Computed values

1. La2FeO5 [Pnma]: HSE calculated bandgap 0.78 eV
2. CoFeScTi [F-43m]: r²SCAN log-log slope of magnetic moment versus volume 3.79, bulk modulus B 125 GPa
3. Zr2O [P-31m]: r²SCAN volume 15.9 Å³/atom
4. GaHCl2 [C2/c]: r2SCAN+rVV10 C<sub>44</sub> 2.2 GPa, C<sub>55</sub> 6.2 GPa, C<sub>66</sub> 5.4 GPa, C<sub>15</sub> -1.9 GPa, C<sub>25</sub> -0.2 GPa, C<sub>35</sub> -3.1 GPa
5. C<sub>6</sub>H<sub>20</sub>Cl<sub>4</sub>N<sub>4</sub> [C2/m]: r2SCAN+rVV10 volume 9.0 Å³/atom
6. MnIrGa [P-62m]: r²SCAN calculated E<sub>g</sub>^SOC 0.00 eV
7. AsPtSe<sub>2</sub>Y<sub>4</sub> [P2/m]: r²SCAN As 4p orbital occupancy per atom 4.0, normalized first moment of the occupied As 4p projected density of states about E<sub>F</sub> -2.99 eV, Se 4p orbital occupancy per atom 4.7, normalized first moment of the occupied Se 4p projected density of states about E<sub>F</sub> -4.49 eV
8. Co<sub>2</sub>O<sub>6</sub>PaRb<sub>3</sub> [C2/m]: r2SCAN+U spontaneous magnetization 0.38 T